Computed values

With GGA-PBEsol, we obtain for Ru5Ir (R32) (remark: without LO-TO splitting) a highest zone-center phonon frequency of 264 cm-1.